Calculations on 1L GaInSe₃ (α-In₂Se₃ prototype, bottom→top Se-Ga-Se-In-Se) (initialized polar with the tetrahedrally coordinated metal underneath the octahedrally coordinated one, then relaxed) with r2SCAN+rVV10 (remark: not checked against measurements) yield a minimum Ga–Se distance for 4-fold coordinated Ga of 2.32 Å, a maximum Ga–Se bond length for Ga with coordination number 4 of 2.50 Å, a minimum In–Se distance for 6-fold coordinated In of 2.64 Å and a maximum In–Se bond length for In with coordination number 6 of 2.84 Å.